Calculated properties

When TiCr2AlC2 (space group P63/mmc) is calculated with r²SCAN, the magnetic moment is 0.00 μ_B/atom. We ran HSE06 on Ba7W4O19 (space group C2/m) and found that its calculated minimum direct band gap is 4.35 eV and its calculated fundamental gap including spin–orbit effects is 4.22 eV. When Pb16ZrTi7O32 (space group Cm) is calculated with r2SCANh, the calculated E_gap is 3.59 eV. We ran GGA-PBEsol on a (031)-oriented Ru5Si3 surface (space group Pbam) and found that its surface energy per unit area is 2.52 J/m2. We ran r2SCAN+rVV10 on K2Pd2Sb (space group R-3m) and found that its crystal density is 3.73 g/cm3, its signed distance to the hull of all other phases (positive above) is 81 meV atom⁻¹ and its atomization energy per atom is 3.05 eV atom⁻¹. When a (311)-oriented PbTi2O6 surface (space group Pbcn) (against: TiO2) is calculated with band alignment (HSE06, as a correction to r2SCAN+rVV10) (remark: about 0.6 eV less on a face of like energy), the hole barrier height from rutile TiO2 (HSE06) is 0.23 eV. We ran GGA-PBEsol on a (112)-oriented BaAl4 surface (space group I4/mmm) and found that its surface energy per unit area is 0.83 J/m2. We ran r2SCAN+rVV10 on AgInTe2 (space group P-4m2) (elements: metals) and found that its lowest antisite pair formation energy is 0.66 eV. When Ag18PdN6Se5O18 (space group P1) is calculated with r²SCAN, the maximum on-site magnetic moment is 0.26 μB and the μ_0M is 0.03 T. When LaMoGe3 (space group P63/mmc) is calculated with r²SCAN, the shear modulus G is 76 GPa and the Young modulus is 186 GPa. We ran r2SCANh on AgAlSeS (space group Cc) and found that its calculated minimum direct band gap is 2.77 eV, its calculated fundamental gap including spin–orbit effects is 2.75 eV, its crystal density is 4.48 g/cm3 and its signed distance to the hull of all other phases (positive above) is 4 meV atom⁻¹. We ran HSE06 on ordered ZnSe0.875S0.125 (space group F-43m) and found that its enthalpy of formation is -0.88 eV atom⁻¹. We ran r2SCAN+rVV10 on ZnN2H4Te (space group P1) and found that its enthalpy of formation is -0.25 eV atom⁻¹. We ran r²SCAN on Zr2Co2Zn (space group Immm) and found that its shear modulus G is 49 GPa and its Young modulus is 131 GPa. We ran r²SCAN on Mg2ZrSn (space group P4/mmm) and found that its magnetic moment is 0.00 μ_B/atom. We ran r2SCAN+rVV10 on HfSnO4 (space group Cmmm) and found that its enthalpy of formation is -2.89 eV atom⁻¹.